DFT results

amorphous Zr83Ba17 oxide by r²SCAN+rVV10 (remark: a learned potential made the glass) → mass per unit volume 5.347 g/cm^3, Young's modulus 108.058 GPa, average cation coordination number 6.467, average bond length d<sub>avg</sub> 2.262 Å, ΔE<sub>form</sub> -3.611 eV atom⁻¹
melt-quenched amorphous Hf-Si-O-N (cation ratio Hf:Si = 73:27, N/(N+O) = 0.48) by r²SCAN+rVV10 (remark: a learned potential made the glass) → harmonic specific heat at 500 K 0.346 J/(g K), harmonic specific heat at 600 K 0.361 J/(g K)
amorphous Si82Al10Ba8 oxynitride with 69% N by r²SCAN+rVV10 (remark: a learned potential made the glass) → mass per unit volume 3.240 g/cm^3, Young's modulus 173.562 GPa, average cation coordination number 4.339, average bond length d<sub>avg</sub> 1.909 Å, ΔE<sub>form</sub> -1.674 eV atom⁻¹
melt-quenched amorphous SiBaBLaO<sub>x</sub> (Si:Ba:B:La = 45:30:18:7) by r²SCAN+rVV10 (remark: a learned potential made the glass) → high-frequency dielectric constant ε<sub>∞</sub> 2.72, static dielectric constant 8.97
melt-quenched amorphous SiAlZnO<sub>x</sub> (Si:Al:Zn = 60:29:11) by r²SCAN+rVV10 (remark: a learned potential made the glass) → mass per unit volume 2.652 g/cm^3, Young's modulus 74.921 GPa, average cation coordination number 4.028, average bond length d<sub>avg</sub> 1.705 Å, ΔE<sub>form</sub> -2.885 eV atom⁻¹
melt-quenched amorphous MgZnGaHfO<sub>x</sub> (Mg:Zn:Ga:Hf = 29:29:23:19) by r²SCAN+rVV10 (remark: a learned potential made the glass) → site-averaged Ga Born charge 2.83 e, site-averaged Hf Born charge 4.64 e, site-averaged Mg Born charge 2.07 e, site-averaged O Born charge -2.09 e, site-averaged Zn Born charge 2.06 e
amorphous Ge48In11S25Se16 by r²SCAN+rVV10 (remark: a learned potential made the glass) → mass per unit volume 4.666 g/cm^3, Young's modulus 44.808 GPa, average CN 3.297, average bond length d<sub>avg</sub> 2.500 Å, ΔE<sub>form</sub> -0.166 eV atom⁻¹
a-Zr–Ta–Si (70 at.% Zr, 14 at.% Ta and 16 at.% Si) by r²SCAN (remark: a learned potential made the glass; this method failed its lab check) → κ<sub>tot</sub>(300 K) 4.82 W/mK, κ<sub>e</sub> at 300 K 4.32 W/mK, κ<sub>L</sub>(300 K) 0.50 W/mK